Calculated properties

porous organosilicate glass (SiCOH) with two methyl groups to three Si (modelled as Si27C18O45H54), reaction Si-O + NH3 → Si-NH2 + H-O of one molecule with one Si-O bond, at one 1.64 Å bond picked for a low transition state, with the attacked Si bonded to 3 O and 1 C, and the leaving O to 2 Si at an angle of 131° to the bond, in the product by r²SCAN+rVV10 (remark: the glass is a bond-switching model) → net atomic charge on the attacked Si (Bader) 3.11 e, net atomic charge of the leaving O from Bader analysis -1.50 e, Bader charge q of the N from the incoming molecule -1.59 e, transferred-H Bader charge 0.64 e